First-principles data

compound & space group & system & theory & remark & highest Γ-point phonon frequency [1/cm] \\
\hline
Mg4SiGe & R-3m & +1.6% isotropic strain within the (0001) plane & PET-MAD-S 1.6 (machine-learned potential) & without LO-TO splitting & 297 \\
NbSiC2 & R3m & - & PBEsol & without LO-TO splitting & 700 \\
B2 CoAl & Pm-3m & - & r2SCAN & without LO-TO splitting & 350 \\
Co4WNb & F-43m & - & SevenNet-0 (machine-learned potential) & without LO-TO splitting & 360 \\